Simulation summary

According to LDA, NiO<sub>6</sub>Y<sub>2</sub>Zn (11-20) [No. 148] (10.9 Å film) has an ionization energy of 6.5 eV. According to HSE, α-O<sub>3</sub>U (10-10) [No. 164] (19.5 Å film) has an ionization energy of 8.3 eV. According to LDA, the (110) surface of K2NaCrF6 [Fm-3m] (8.8 Å film) has an ionization energy of 4.6 eV. At the r²SCAN level, AgS<sub>2</sub>Y (1 0 0) [No. 5] (10.0 Å film) shows an ionization energy of 6.3 eV. At the HISS level, Co<sub>2</sub>Rb<sub>2</sub>RhS<sub>4</sub> (1 1 0) [No. 69] (7.4 Å film) shows an ionization energy of 4.5 eV. At the r2SCAN+D3(BJ) level, a two-dimensional structure of CuF<sub>12</sub>V<sub>2</sub> [No. 2] (2 layers) shows an ionization energy of 8.2 eV. According to GGA-PBEsol, F<sub>6</sub>RaSn (11-20) [No. 148] (3.8 Å film) has an ionization energy of 8.9 eV. According to PBEsol+D3(BJ), the (110) surface of LiAlO2 [I41/amd] (6.9 Å film) has an ionization energy of 5.6 eV. According to BEEF-vdW, Ga<sub>4</sub>O<sub>8</sub>Si (0 0 1) [No. 12] (22.6 Å film) has an ionization energy of 6.9 eV. According to GGA-PBEsol, a neutral V<sub>Rh</sub> center in a sheet of BiBr<sub>6</sub>Rh (32-atom cell) has an ionization energy of 6.5 eV. According to r²SCAN, a (110) film of RbK4F5 (about 11 Å thick ({321} on the underlying cubic axes), with Tl for the outermost K) has an ionization energy of 6.5 eV. At the GGA-PBEsol level, Mg<sub>2</sub>Nb<sub>2</sub>O<sub>7</sub> (0 1 0) [No. 12] (8.7 Å film) shows an ionization energy of 7.1 eV. At the r²SCAN level, the (010) surface of Cd3S2Se [Fdd2] (12.5 Å film) shows an ionization energy of 6.2 eV. According to BLYP, PbFCl-type BaFI (1 0 0) (4.6 Å film) has an ionization energy of 6.2 eV. According to HSE, AsB<sub>3</sub>NP (0 1 0) [No. 8] (8.9 Å film) has an ionization energy of 5.9 eV. According to r²SCAN, the (001) surface of KAuI4 [P21/c] (13.5 Å film) has an ionization energy of 5.7 eV.